Computed values

rhombohedral Y6Zr3N8F2 (R-3m) was studied in r²SCAN+rVV10, where its mass density equals 6.21 g/cm^3, its energy relative to competing phases equals 32 meV per atom, its cohesion energy equals 6.77 eV/atom and its total density of states (TDOS) at EF equals 0.20 per eV per atom. Within r²SCAN+D4, rhombohedral bismuth monoselenide (R-3m) is found to have a net magnetization of 0.00 μ_B/atom. orthorhombic HfSnSeS2 (Pnma) was studied in r²SCAN+rVV10, where its net magnetization equals 0.00 μ_B/atom. LiSm2SbO6 (P21/c) was studied in DFT-r2SCAN, where its G-modulus equals 62 GPa and its elastic modulus equals 157 GPa. C54 titanium digermanide (Fddd) was studied in BEEF-vdW, where its mass density equals 6.59 g/cm^3, its energy relative to competing phases equals 21 meV per atom and its total density of states (TDOS) at EF equals 0.36 per eV per atom. Measurements on TiGe2 (Fddd) find a density of 6.69 g/cm³ (TiSi2 type, X-ray). hexagonal TaPd3 (P63/mmc) was studied in DFT-r2SCAN, where its bulk elastic modulus equals 227 GPa. Within DFT-r2SCAN, cubic MoFeSn(100) surface (F-43m) (treated as non-magnetic) (remark: may be polar) is found to have a surface energy of 2.52 J/m2. orthorhombic Mg3MnCo4Ni (Imma) was studied in DFT-r2SCAN, where its net magnetization equals 1.11 μ_B/atom. Within DD-r²SCANH with spin-orbit coupling, rhombohedral NaLiTlMgSbSe4 (R3m) is found to have a calculated band gap Eg of 1.11 eV. Within DFT-r2SCAN, Nb2CoSi2 (Immm) is found to have an atomic volume of 14.0 Å³ per atom. Within DFT-r2SCAN, a neutral vacant Fe site in cubic Ti2FeRh (Fm-3m) (in the iron-rich limit) is found to have an E_form of 1.14 eV. hexagonal Sc5Ge3(10-12) surface (P63/mcm) was studied in DFT-r2SCAN, where its vacuum work function equals 3.72 eV. monoclinic W24N47Cl (C2) was studied in r²SCANh, where its atomic volume equals 20.1 Å³ per atom. Within HSE06+D3, orthorhombic ordered BeTe0.5Se0.5 (Pna21) is found to have a calculated band gap Eg of 3.26 eV. N substituting for O in tetragonal Pt2ThO4 (I41/a) was studied in the study of a defect (r²SCAN, against HSE06's band edges), where its defect formation energy at mid-gap under the most favorable growth conditions equals 2.02 eV. monoclinic Ga5O6 (C2/m) (treated as non-magnetic) was studied in DFT-r2SCAN, where its enthalpy of formation equals -1.80 eV/atom.